According to DFT-LDA, B2 CoGa (space group Pm-3m, #221) (+2% isotropic strain within the (111) plane) (remark: without LO-TO splitting) has a highest phonon wavenumber at q = 0 (without LO–TO splitting) of 264 cm^-1.
According to PET-OMat-S (machine-learned potential), Ge2 La1 Mg1 Pt1 (space group I-4m2, #119) (remark: without LO-TO splitting) has a highest phonon wavenumber at q = 0 (without LO–TO splitting) of 290 cm^-1.